Computed values

gas-phase reaction [InH2(NEtMe)]2 → 2 InH2(NEtMe) / ωB97M-V//PBE0-D3(BJ) (remark: not checked against measurements) / reaction enthalpy for dissociation at 298 K: 202.8 kJ mol⁻¹ / ΔG_rxn at 298 K and 1 bar: 143 kJ mol⁻¹ / ΔG_rxn at 500 K and 1 bar: 101 kJ mol⁻¹ / ΔG_rxn at 700 K and 1 bar: 59 kJ mol⁻¹
TS geometry for migration of atomic fluorine into Ir(111), the most weakly bound atom of an adsorbed layer of 10.3 F atoms/nm² (6 per cell), with the others left on the surface, between its most stable site on the surface and that 2.15 to 4.3 Å deep / rev-vdW-DF2 (remark: the saddle leads to a state with a displaced host atom) / net charge on fluorine (Bader partitioning): -0.62 e